{"formula": "Zn6SSe4Te", "sg": "P3m1", "case": "F_{i}^{×}, 36 atoms/cell", "xc": "PBEsol", "remark": "doubtful: the moment doesn't fit the electron count, so bands are partly filled on this k-mesh", "net spin magnetic moment per cell [μB]": 0.556, "maximum local spin moment [μB]": 0.089}
{"formula": "cobalt triphosphide skutterudite", "case": "V_{Co}^{×}, 32 atoms/cell", "xc": "PBEsol", "DOS near EF (about ±0.4 eV) [states/eV per atom]": 0.210}
{"formula": "CdAl2", "case": "slab cut parallel to the (100) plane, approximately 7 Å thick, {110} in cubic notation, with lithium replacing the outermost cadmium", "xc": "PBEsol", "DOS near EF (about ±0.2 eV) [states/eV per atom]": 0.446}
{"formula": "D03 Cu3Al", "case": "(110) surface, 8.3 Å thick layer", "xc": "EAM (force field)", "surface energy γ [J/m²]": 1.31}
{"formula": "MnFeNi", "sg": "P3m1", "xc": "SevenNet-l3i5 (machine-learned potential)", "formation energy from the elements [eV atom⁻¹]": -0.01}
{"formula": "ScCl3 (scandium(III) chloride)", "sg": "R-3", "case": "nanosheet, 4 monolayers", "xc": "r2SCAN+rVV10", "ionization energy [eV]": 8.44}
{"formula": "Ga3In2Sb5", "sg": "R3m", "case": "V_{Sb}^{×} (site 1 of 5), 30-atom supercell, elemental reference states", "xc": "r2SCAN", "remark": "doubtful: it includes the strain energy of another functional's geometry", "energy of formation [eV]": 2.10}
{"formula": "Ga3AlN2P2", "sg": "Cm", "case": "neutral Al vacancy, 32-atom cell, from the pure elements", "xc": "r2SCAN", "energy of formation [eV]": 4.35}
{"formula": "Ti4S4TeSe3", "sg": "P3m1", "case": "sheet, 2 layers", "xc": "PBE+D3(BJ)", "computed bandgap [eV]": 0.00}
{"formula": "FeCoB", "sg": "Fmmm", "xc": "PBEsol", "lattice parameter a [Å]": 4.127, "cell length b [Å]": 6.940, "lattice parameter c [Å]": 7.135, "crystallographic density Dx [g/cm3]": 8.164, "mean nearest-neighbor separation [Å]": 2.105, "shortest interatomic distance [Å]": 2.064}
{"formula": "Ta4Co2N", "sg": "Fd-3m", "case": "Ta_{Co}^{×}, 28-atom supercell, elemental reference states", "xc": "PET-OMat-S (machine-learned potential)", "energy of formation [eV]": 1.10}
{"formula": "CuSnO2", "sg": "P4mm", "case": "nanosheet, 2 monolayers", "xc": "rev-vdW-DF2", "remark": "doubtful", "E_vac − EF [eV]": 5.33}
{"formula": "2H-silicon carbide", "case": "(10-10) surface, d_slab = 5.4 Å, hydrogen termination", "xc": "optB88-vdW", "remark": "doubtful: it includes the strain energy of another functional's geometry", "γ (relative to bulk and molecular H2) [J/m²]": 0.080}
{"formula": "PtPdSi2", "sg": "Pmc2_1", "xc": "PBEsol", "formation energy from the elements [eV atom⁻¹]": -0.68}
{"formula": "NiO8ICl", "sg": "R3", "case": "sheet, 2 layers", "xc": "r2SCAN+rVV10", "remark": "doubtful", "electron affinity χ [eV]": 6.81}
{"formula": "WMo3SeSTe6", "sg": "Pm", "xc": "SCAN", "hole eff. mass (directional harmonic avg.) [m₀]": 1.780}
{"formula": "BN (boron nitride)", "case": "Si_{B} in a sheet, 1 of 16 replaced", "xc": "RPBE", "electron affinity χ [eV]": 2.72}
{"formula": "TaGeSi", "sg": "Fdd2", "case": "(010) surface, 8.7 Å film", "xc": "LDA", "computed bandgap [eV]": 0.00, "experiment": "bulk TaGeSi (phase not stated): band gap = 0 eV (metallic, no gap)"}
{"formula": "Fe3CoNi2", "sg": "C2/m", "xc": "SevenNet-0 (machine-learned potential)", "average volume per atom [Å3/atom]": 11.3}
{"formula": "Sr3Ge2As4", "sg": "P21/c", "case": "Se substituting for As (site 2 of 4), 1 in 16", "xc": "PBEsol", "lattice parameter a [Å]": 7.587, "cell length b [Å]": 18.37, "lattice parameter c [Å]": 7.457, "mean shortest interatomic distance from the doping site [Å]": 2.605, "relative change in volume per atom [%]": -0.096}
{"formula": "WMoO4", "sg": "Cm", "case": "nanosheet, 2 monolayers", "xc": "PBEsol+U", "electron affinity χ [eV]": 5.62}
{"formula": "SnSi3Ge4", "sg": "R3m", "case": "Al_{Sn}, 1 of 4 replaced", "xc": "PBEsol", "energy of substitution [eV]": -0.21}
{"formula": "Ca2PbO4", "sg": "Pbam", "case": "(010) surface, 19.8 Å film", "xc": "HSE06@PBE", "ionization energy [eV]": 6.15}
{"formula": "LiNbO3-type zinc metagermanate", "case": "(11-20) surface, 7.5 Å thick layer", "xc": "PBEsol", "ionization energy [eV]": 6.91}